According to r2SCAN on PBEsol geometries, Ir65O35 (amorphous) (liquid-quenched) (remark: its elements have begun to separate, so it may depend on the cell's size; a learned potential made the glass) has a rough Ir-derived fraction of the atom-projected DOS at the Fermi level of 88 % and a rough O-derived fraction of the atom-projected DOS at the Fermi level of 12 %. At the harmonic transition-state theory on rev-vdW-DF2 level, the dissociation of adsorbed Mo(NH3)F2 into adsorbed Mo(NH3)F and F on Mo/N-terminated β-Mo2N(001) (remark: this method missed its lab check on barriers) shows a decadic logarithm of the forward rate coefficient in s⁻¹ at 200 °C of 4.3, a decadic logarithm of the forward rate coefficient in s⁻¹ at 300 °C of 5.7, a decadic logarithm of the forward rate coefficient in s⁻¹ at 400 °C of 6.8 and a lg(k_rev/s⁻¹) at 300 °C, site-normalised, unit coverages of 10.1. According to transition-state theory on ωB97M(2)//PBE0-D3(BJ), the gas-phase reaction Cd(OMe)2 → CdH(OMe) + HCHO (remark: not checked against measurements) has a log10 of the first-order rate coefficient at the high-pressure limit, in s⁻¹, at 200 °C of -3.9, a log10 of the first-order rate coefficient at the high-pressure limit, in s⁻¹, at 300 °C of -0.9 and a log10 of the first-order rate coefficient at the high-pressure limit, in s⁻¹, at 400 °C of 1.2. According to ωB97M-V/C-PCM//B3LYP-D4, the aqueous-phase reaction Si(SiH3)(SnH3)(OH)-SiH3 + HF2⁻ (Si–Si cleavage, SiGeSn cluster model) (1 M etchant, 3 more waters treated explicitly, associative channel, distinct from the lowest-lying path found) (remark: this method missed its lab check; rough, as a constrained structure stands in for a saddle) has an effective activation Gibbs energy at 25 °C (maximum rise above the lowest preceding minimum, reactants included) of 90.4 kJ/mol. At the HSE06-D3(BJ)//r2SCAN+rVV10 level, the reaction Y(NMe2)3* → Y vacancy + Y(NMe2)3(g) at a top Y atom (originally bonded to 8 F) on YF3(010) (1.66 nm² cell) (remark: not checked against measurements; a state may be metastable) shows an energy required for desorption of the etch product of 4.04 eV. At the r2SCAN ΔSCF on r2SCAN+rVV10 geometries level, a C atom (in C4H10AlO; bonded to 3 H and Al) of the adsorbed product of the step N-H* + AlMe2(OiPr) → N-AlMe(OiPr)* + CH4 on (0001) surface of β-Si3N4 with NH2 and NH coverages of 6.0 and 6.0 nm⁻² (0.67 nm⁻² coverage) (remark: not checked against measurements; the product may have lower forms) shows a C 1s CLS (reference: C bonded to 3 H and Al in AlMe2(OiPr) gas) of -2.14 eV, an initial-state part of the C 1s shift (relative to C bonded to 3 H and Al in gaseous AlMe2(OiPr)) of -1.01 eV and a final-state (screening) part of the C 1s shift (relative to C bonded to 3 H and Al in gaseous AlMe2(OiPr)) of -1.13 eV. At the LDA + Kubo-Greenwood on PBEsol geometries level, randomly placed Ca atoms on Si sites in CaSi2 [R-3m] (6.1 per 100 lattice sites, or 9% of the Si sites, atoms at rest, averaged over directions) (remark: not checked against measurements; the true value may be far higher, owing to localization; the lattice partly rebuilt itself on relaxing; a cell changed shape, which a film might not allow) shows a residual (zero-temperature) resistivity of 385 micro-ohm cm and a residual resistivity per unit defect concentration of 64 μΩ cm per % of sites. At the RPBE//rev-vdW-DF2 level, an adlayer of CH3C on Co(0001) (0.85 nm² cell) (remark: not checked against measurements; a forced packing, past saturation) shows a mean formation energy per adsorbate at 11.8 per nm², against CH4(g) and H2(g) of 3.15 eV and a mean formation energy per adsorbate at 12.9 per nm², against CH4(g) and H2(g) of 3.73 eV. According to dielectric-dependent range-separated hybrid r2SCAN, Al_Se point defect in suspended monolayer 2H-MoSe2 has a thermodynamically stable charge state with the Fermi level at mid-gap of 0.00 e, a highest stable charge state of 1 e and a smallest stable q (signed) of -1 e. According to optB88-vdW//rev-vdW-DF2, the reaction AlBrCl2* → AlCl2* + Br* on Al-terminated γ-TiAl(110) (remark: this method puts whole depositions too far uphill) has a ΔE of reaction with adsorbates at infinite separation of 0.12 eV. According to r2SCAN-D4//ωB97X-D3(BJ), the gas-phase dissociative electron attachment e⁻ + C3H6 → CH3CCH2⁻ + H (parent molecule: propene) (remark: not checked against measurements) has a 0 K thermochemical threshold energy of 3.88 eV. According to PBE0-D3(BJ)//ωB97X-D3(BJ), the gas-phase dissociative electron attachment e⁻ + Me-amd → CH3NC(CH3)NCH2 + H⁻ (parent molecule: the neutral radical of the N,N'-dimethylacetamidinato ligand) (remark: not checked against measurements) has a 0 K thermochemical threshold energy of 1.29 eV. At the r2SCAN+rVV10 level, a 6-atom W cluster on Ag(111) (lowest heaped or upright form) shows a shortest W-W internuclear distance in the cluster of 2.38 Å, a minimum distance to surface Ag atoms of 2.71 Å, a cluster net charge from Bader analysis of 1.07 e, a cluster net spin magnetic moment from Hirshfeld analysis of 0.8 Bohr magnetons and an adhesion energy relative to the free cluster frozen in its supported geometry (positive = bound) of 8.09 eV. At the r2SCAN ΔSCF on r2SCAN+rVV10 geometries level, a surface Ru atom (bonded to 2 H and 9 Ru, and to O of the adsorbate; level with the adsorbate-free surface's top heavy atom; one of 3 alike) beside reacted CF3COOH (turned into C2H2F3O2 (with H from the slab, on Ru)) on Ru(0001) with one fcc-bound H atom per top-layer Ru atom (0.99 nm⁻² coverage) (remark: its lab check passed, but had no case like this; other products may be lower) shows a Ru 3d5/2 core-level binding energy relative to EF (calibrated against one experimental peak) of 279.95 eV, an EB(Ru 3d5/2) − EB(substrate Ru 3d5/2) of -0.05 eV, an initial-state contribution to the Ru 3d5/2 core-level shift relative to the substrate peak of 0.02 eV and a final-state contribution to the Ru 3d5/2 core-level shift relative to the substrate peak of -0.07 eV. According to rev-vdW-DF2//r2SCAN+rVV10, an inhibitor layer of butanoic acid (bound by nPrCOOH + OH* → C4H7O2* + H2O) on amorphous HfO2 surface bearing 6.7 OH groups per nm² (slab cell with a surface area of 1.19 nm²) (remark: r2SCAN+rVV10 missed its lab check on layers' densities and losses; one patch of a glass that a learned potential made) has a mean reaction energy of the molecules added between 5 and 5.9 per nm² of 0.57 eV. At the DFT-HSE06 level, oxygen interstitial close to the amorphous SiO2/amorphous InGaZnO4 interface (2.9 Å into the amorphous InGaZnO4 from interface 2, bonded to 2 O + 1 Zn at charge +2, bonded to 1 In + 1 Si + 2 Zn at charge -2, Fermi level at the VBM of amorphous InGaZnO4, against O2 molecules) (remark: one site in one model; includes a wider rearrangement of the stack; not converged with the cell's size; an unsure charge correction; its depth differs with its charge; not checked against measurements) shows a formation energy for a defect charge of -2 of 4.60 eV. According to r2SCAN+rVV10, La-doped tetragonal (P42/nmc) ZrO2 with La on 6.25% of cation sites and compensating vacancies on 1.56% of O sites (in-plane cell vectors of the polar phase's (001) plane scaled by -3% biaxial strain, own orientation of lowest energy, one special quasi-random Zr30La2O63 cell) (remark: not checked against measurements) has an average high-frequency dielectric constant ε∞ of 5.04. According to HSE06 on r2SCAN geometries, an O atom (bonded to 4 Zn at 1.93 to 2.07 Å) in amorphous In-Zn oxide (In:Zn = 1:5) (defect-free, quenched sample 2) (remark: such values missed their lab check; a learned potential made the glass) has a C_Q (e²qQ/h) of ¹⁷O of -1.43 MHz. According to DD-r2SCAN, an Al_Si center in tetragonal O4SiZr [I41/amd, No. 141] (ground-state structure at each charge state q) (remark: not checked against measurements) has a lowest principal value of the elastic dipole tensor for q = -1, EF = E_VBM (positive = expansive) of 5.7 eV, an intermediate principal value of the elastic dipole tensor (positive = expansive) for charge state -1, Fermi level at the VBM of 5.7 eV and a highest principal component of the elastic dipole tensor, P_max (charge state -1, Fermi level at the valence band maximum, positive for expansion of the host) of 13.4 eV. According to transition-state theory with Eckart tunneling on r2SCAN-D4//ωB97X-D3(BJ), the metathesis reaction VCl4 + Al(CH3)3 → V(CH3)Cl3 + Al(CH3)2Cl in the gas phase (remark: not checked against measurements; part of the path wasn't followed, so the barrier may be higher; overstated, as the saddle lies below the reactants) has a log10(k∞/cm³ molecule⁻¹ s⁻¹) at 100 °C of -13.1, a log10(k∞/cm³ molecule⁻¹ s⁻¹) at 200 °C of -13.5, a log10(k∞/cm³ molecule⁻¹ s⁻¹) at 300 °C of -13.7 and a log10(k∞/cm³ molecule⁻¹ s⁻¹) at 400 °C of -13.8. At the r2SCAN with half a core hole level, an O atom (neighbours Zn at 1.89 Å (which has 4 O), Zn at 1.92 Å (4 O), In at 2.04 Å (5 O)) in amorphous In-Ga-Zn oxide (In:Ga:Zn = 3:1:2) (defect-free, quenched sample 1, 1 eV broadening, energy scale calibrated to ZnO's measured peak) (remark: such values missed their lab check; a learned potential made the glass) shows a rising-edge energy at 0.25 Mb in the O K-edge absorption spectrum of 531.11 eV, an O K-edge XAS centroid (528–548 eV) of 538.90 eV, an O K-edge XANES peak energy (peak 1 of 3) of 534.9 eV, an O K-edge NEXAFS peak energy (2nd peak out of 3) of 537.1 eV and an O K-edge absorption peak energy (3rd of 3 peaks) of 544.0 eV. At the r2SCAN ΔSCF level, the In_Si–V_Si center in diamond cubic Si [Fd-3m, No. 227] (charge +1, atom: In with 6 Si at 2.88 Å, part of the defect) (remark: such values missed their lab check, which had only other elements; one k-point can split like atoms by about 0.3 eV) shows an In 3d BE shift due to initial-state effects, relative to the In-on-Si defect at q = -1 of 1.44 eV. According to ωB97M-V/SMD//B3LYP-D4, the oxidation of the Si-Si bond in the SiGe cluster model Si(GeH3)(SiH3)(OH)-SiH3 by aqueous H2O2 (extra explicit H2O: 3, etchant: 1 mol/L, reaction type: multistep oxidation) (remark: this method missed its lab check; in ωB97M-V/SMD it lies below a neighboring minimum, so is no barrier from that side) has a G(TS1) − G(separated reactants) for Si–O bond formation with H transfer at 25 °C of 73.5 kJ/mol. According to ωB97M-V/C-PCM//B3LYP-D4, HF-mediated Ge–Sn bond scission in the GeSn model cluster GeH3-SnH3 in water (explicit solvation by 3 extra waters, 1 molar etchant, direct channel, not via an adduct) (remark: this method missed its lab check; the change with temperature is unreliable) has a common logarithm of the transition-state theory (TST) rate per bond per second in 1 molar etchant at 80 °C of -11.2.